Calculated properties

MACE-MPA-0 (machine-learned potential) run on MgRhPdZn intermetallic (space group F-43m) finished: bulk modulus B_0 = 124 GPa
r²SCAN+D3(BJ) run on Sb2Se2Te (space group R-3m), at 1.5 GPa finished: lowest zone-center optical phonon frequency (negative if imaginary) = 58.57 cm^-1
GGA-PBEsol run on Pt3Li2 (space group P-3m1) finished: lowest zone-center optical phonon frequency (negative if imaginary) = 31.26 cm^-1, phonon resistivity ρ_ph perpendicular to c at T = 300 K = 4.438 micro-ohm cm, phonon resistivity ρ_ph parallel to c at T = 300 K = 268.9 micro-ohm cm, electron mean free path λ (300 K) = 17.70 nm
PET-MAD-S 1.6 (machine-learned potential) run on ZrTa2CN2 (space group I4mm) finished: lowest zone-center optical phonon frequency (negative if imaginary) = 99.37 cm^-1
GGA-PBEsol run on In2Ga5P6Sb (space group R3m), on the lattice of In2Ga5As6Sb finished: lowest zone-center optical phonon frequency (negative if imaginary) = 33.93 cm^-1
optB88-vdW run on α-SnO (space group P4/nmm), -3% uniaxial strain along [110] finished: lowest zone-center optical phonon frequency (negative if imaginary) = 107.0 cm^-1
GGA-PBEsol run on Mg2Sc6FeCo3 intermetallic (space group I4mm) finished: ΔE_mix vs. P4/mmm MgSc3Co2 and P4/mmm MgSc3Fe2 = -8.103 meV per atom, ν_H = 0.280, longitudinal wave velocity of the polycrystalline aggregate = 5.464 km s⁻¹, polycrystalline shear wave velocity = 3.022 km s⁻¹, Debye temperature from elastic constants = 387.5 K
r²SCAN run on calcium oxide (CaO2) (space group Immm), at 10 GPa finished: calculated band gap E_g = 2.56 eV
rVV10 run on InSbGeS4 (space group R3m) finished: ΔE_f = -0.47 eV atom⁻¹
DFT-LDA run on BiTeS2 (space group C2) (remark: doubtful: the gap is so narrow that the bands may be inverted) finished: electron band mass = 0.36 m₀
PET-OMAD-S (machine-learned potential) run on HfMoCN (space group P31m) finished: bulk modulus B_0 = 262 GPa
GGA-PBEsol run on chalcopyrite AgAlSe2 (space group I-42d), +1% uniaxial strain along [100] (remark: without LO-TO splitting) finished: highest-frequency Γ mode without LO–TO splitting = 353 cm^-1
r²SCAN+rVV10 run on Ta2BeNb3 intermetallic (space group R-3m) finished: electronic DOS in a window of about ±0.2 eV centered on the Fermi energy = 0.853 states/eV per atom
r²SCAN run on barium silver titanium fluoride (BaAg2TiF8) (space group P2/m), +1.5% biaxial strain in the (100) plane finished: strain along the (100) plane normal = -1.147 %
GFN1-xTB (tight binding) run on Ga3Al2As4Sb (space group Imm2) finished: cell volume per atom = 23.9 Å³ per atom
BEEF-vdW run on BiGaO2S (space group P4mm) finished: lowest zone-center optical phonon frequency (negative if imaginary) = 97.84 cm^-1